Calculated properties

Task: estimate the r2SCAN+rVV10 result for antipolar orthorhombic (Pbca) Hf0.25Zr0.75O2 with Gd on 6.25% of the cation sites and compensating vacancies on 1.56% of the O sites (stress-free, one quasi-random Zr23Hf7Gd2O63 cell).
Answer: mean Bader net atomic charge on gadolinium 2.19 e, mean Bader net atomic charge on zirconium 2.69 e, mean Bader net atomic charge on hafnium 2.72 e and mean Bader net atomic charge on oxygen -1.35 e